First-principles data

Sr4HgI8 (Cm) was studied in r2SCAN+rVV10, where its calculated least direct gap equals 4.01 eV and its calculated band gap with spin-orbit coupling equals 3.87 eV.

Within hybrid DFT (HSE06), LaPuH2I4 (P-6m2) is found to have a calculated least direct gap of 2.88 eV.

As4Se2S3 (C2/c) was studied in hybrid DFT (HSE06), where its calculated least direct gap equals 1.56 eV and its calculated band gap with spin-orbit coupling equals 1.37 eV.

Cd2Zn2SF6 (Fd-3m) was studied in DFT (r2SCAN), where its calculated least direct gap equals 3.65 eV.

La2MgH8 (Immm) was studied in DFT (r2SCAN), where its calculated least direct gap equals 2.64 eV.

HfSeS (C2/m) was studied in r2SCAN+rVV10, where its calculated least direct gap equals 0.97 eV and its calculated band gap with spin-orbit coupling equals 0.73 eV.

PbPuBr6 (C2/m) was studied in hybrid DFT (HSE06), where its calculated least direct gap equals 1.56 eV.

Within hybrid DFT (HSE06), CuGaHfSe3 (Cmcm) is found to have a calculated least direct gap of 1.28 eV, a calculated band gap with spin-orbit coupling of 1.17 eV and a calculated least direct gap with spin-orbit coupling of 1.21 eV.

NaTiVCl6 (C2/c) was studied in hybrid DFT (HSE06), where its calculated least direct gap equals 2.31 eV.

Sr5SnS6 (C2/m) was studied in hybrid DFT (HSE06), where its calculated least direct gap equals 3.07 eV, its calculated band gap with spin-orbit coupling equals 2.78 eV and its calculated least direct gap with spin-orbit coupling equals 3.06 eV.

K2NiSe2 (Immm) was studied in hybrid DFT (HSE06), where its calculated least direct gap equals 2.67 eV and its calculated band gap with spin-orbit coupling equals 1.98 eV.

Within hybrid DFT (HSE06), S2O6I2F2 (P212121) is found to have a calculated least direct gap of 3.19 eV, a calculated band gap with spin-orbit coupling of 2.98 eV and a calculated least direct gap with spin-orbit coupling of 3.02 eV.